Computed values

We ran r²SCAN+rVV10 on Rb3Tl3AgCl8 (C2/m) and found that its hole mass (along c) is 2.2 m_e, its hole mass (normal to the bc plane) is 8.5 m_e and its hole mass (along b) is 8.7 m_e.

We ran r²SCAN+rVV10 on beta-CsSnBr$_{3}$ and found that its hole mass (in the ab plane) is 0.10 m_e and its hole mass (along c) is 0.074 m_e.

We ran r²SCAN+rVV10 on triclinic C$_{28}$H$_{10}$F$_{10}$ (No. 2) and found that its hole mass (along b) is 2.4 m_e and its hole mass (at 5° from the normal to the ab plane) is 15 m_e.

We ran r²SCAN+rVV10 on monoclinic cesium potassium sodium bromide CsK$_{2}$Na$_{3}$Br$_{6}$ (No. 12) and found that its hole mass (at 2° from c) is 1.1 m_e, its hole mass (along b) is 4.0 m_e and its hole mass (at 2° from the normal to the bc plane) is 10 m_e.

When triclinic C$_{20}$H$_{14}$F$_{4}$N$_{4}$O$_{2}$ (No. 2) is calculated with r²SCAN+rVV10, the hole mass (at 17° from [1−10]) is 6.8 m_e, the hole mass (at 15° from [11−1]) is 20 m_e and the hole mass (at 14° from [111]) is 37 m_e.

When monoclinic InAsSe$_{3}$ (No. 12) is calculated with r²SCAN+rVV10, the hole mass (along b) is 0.23 m_e and the hole mass (at 11° from a) is 45 m_e.

We ran r²SCAN+rVV10 on CuCd2GaSe4 (I-42m) and found that its hole mass (in the ab plane) is 1.2 m_e and its hole mass (along c) is 0.96 m_e.

We ran r²SCAN+rVV10 on monoclinic C$_{2}$H$_{6}$ClNO$_{4}$S$_{2}$ (No. 14) and found that its hole mass (at 3° from [10−1]) is 18 m_e and its hole mass (along b) is 36 m_e.

We ran DFT-r2SCAN on orthorhombic radium iron sulfide RaFe$_{2}$S$_{3}$ (No. 38) and found that its hole mass (along c) is 8.9 m_e, its hole mass (along b) is 13 m_e and its hole mass (along a) is 16 m_e.

We ran r²SCAN+rVV10 on triclinic C$_{21}$H$_{15}$NS$_{2}$ (No. 2) and found that its hole mass (at 17° from [101]) is 1.8 m_e, its hole mass (at 16° from the normal to the ac plane) is 3.7 m_e and its hole mass (at 13° from [11−1]) is 8.5 m_e.

When monoclinic rubidium cerium tin sulfide Rb$_{2}$CeSnS$_{4}$ (No. 10) is calculated with r²SCAN+rVV10, the hole mass (at 4° from a) is 0.53 m_e, the hole mass (along b) is 2.4 m_e and the hole mass (at 4° from the normal to the ab plane) is 6.8 m_e.

We ran DFT-r2SCAN on monoclinic rubidium lithium gadolinium sulfide Rb$_{2}$Li$_{4}$Gd$_{4}$S$_{9}$ (No. 12) and found that its hole mass (at 13° from a) is 1.0 m_e, its hole mass (along b) is 1.9 m_e and its hole mass (at 13° from the normal to the ab plane) is 2.7 m_e.

When tetragonal lanthanum thorium tantalum nitride LaThTaN$_{4}$ (No. 107) is calculated with DFT-r2SCAN, the hole mass (in the ab plane) is 2.2 m_e and the hole mass (along c) is 0.34 m_e.

When monoclinic potassium sodium promethium bromide K$_{2}$NaPmBr$_{6}$ (No. 14) is calculated with r²SCAN+rVV10, the hole mass (at 13° from c) is 2.9 m_e, the hole mass (along b) is 7.2 m_e and the hole mass (at 13° from the normal to the bc plane) is 8.5 m_e.

We ran DFT-r2SCAN on phosgenite-type Pb$_{2}$(CO$_{3}$)Br$_{2}$ and found that its hole mass (in the ab plane) is 2.7 m_e and its hole mass (along c) is 0.46 m_e.

We ran DFT-r2SCAN on trigonal cesium lithium lead fluoride Cs$_{3}$Li$_{2}$PbF$_{9}$ (No. 164) and found that its hole mass (in the ab plane) is 3.6 m_e.

We ran DFT-r2SCAN on monoclinic sodium holmium erbium sulfide Na$_{2}$HoErS$_{4}$ (No. 10) and found that its hole mass (along a) is 0.71 m_e, its hole mass (along b) is 0.71 m_e and its hole mass (normal to the ab plane) is 3.3 m_e.

We ran r²SCAN+U+rVV10 on trigonal thallium rhodium vanadium chloride TlRhVCl$_{6}$ (No. 149) and found that its hole mass (in the ab plane) is 13 m_e and its hole mass (along c) is 2.6 m_e.

We ran r²SCAN+rVV10 on tetragonal Cs$_{2}$KTaPo$_{4}$ (No. 121) and found that its hole mass (in the ab plane) is 0.76 m_e and its hole mass (along c) is 1.1 m_e.

We ran DFT-r2SCAN on monoclinic sodium neptunium sulfide Na$_{2}$NpS$_{3}$ (No. 12) and found that its hole mass (at 4° from a) is 5.5 m_e.

When K2ZrH6 (Ama2) is calculated with DFT-r2SCAN, the hole mass (along a) is 1.2 m_e, the hole mass (along b) is 1.6 m_e and the hole mass (along c) is 5.8 m_e.

When fülöppite Pb$_{3}$Sb$_{8}$S$_{15}$ is calculated with r²SCAN+rVV10, the hole mass (along b) is 0.98 m_e, the hole mass (along a) is 1.1 m_e and the hole mass (normal to the ab plane) is 7.4 m_e.

When orthorhombic rubidium potassium rhenium hydride RbKReH$_{9}$ (No. 62) is calculated with DFT-r2SCAN, the hole mass (along b) is 9.6 m_e, the hole mass (along c) is 13 m_e and the hole mass (along a) is 17 m_e.

We ran DFT-r2SCAN on orthorhombic CsO6PuTa (Imma) and found that its hole mass (along b) is 3.0 m_e and its hole mass (along c) is 27 m_e.

We ran DFT-r2SCAN on trigonal radium calcium tin oxide Ra$_{3}$CaSn$_{2}$O$_{6}$ (No. 164) and found that its hole mass (in the ab plane) is 0.73 m_e and its hole mass (along c) is 2.9 m_e.

When orthorhombic H2TeU (Pmmn) is calculated with DFT-r2SCAN, the hole mass (along b) is 0.26 m_e, the hole mass (along c) is 0.44 m_e and the hole mass (along a) is 1.7 m_e.

We ran DFT-r2SCAN on AgTeO3 (P21/c) and found that its hole mass (at 4° from [101]) is 5.5 m_e, its hole mass (along b) is 6.3 m_e and its hole mass (at 21° from a) is 7.1 m_e.

We ran DFT-r2SCAN on Sc2O2Se (P63/mmc) and found that its hole mass (in the ab plane) is 0.55 m_e and its hole mass (along c) is 3.5 m_e.

We ran r²SCAN+U on monoclinic thallium silver cobalt fluoride TlAg$_{2}$CoF$_{8}$ (No. 10) and found that its hole mass (at 5° from [10−1]) is 6.9 m_e, its hole mass (at 2° from [101]) is 14 m_e and its hole mass (along b) is 15 m_e.

We ran DFT-r2SCAN on tetragonal ordered Mg$_{0.25}$Zn$_{0.75}$S (No. 121) and found that its hole mass (in the ab plane) is 0.93 m_e and its hole mass (along c) is 0.94 m_e.

When CsGdCrS3 (Cmcm) is calculated with r²SCAN+rVV10, the hole mass (along c) is 1.2 m_e, the hole mass (along a) is 37 m_e and the hole mass (along b) is 43 m_e.

We ran DFT-r2SCAN on trigonal barium thorium vanadium oxide BaThV$_{2}$O$_{8}$ (No. 164) and found that its hole mass (in the ab plane) is 2.1 m_e and its hole mass (along c) is 38 m_e.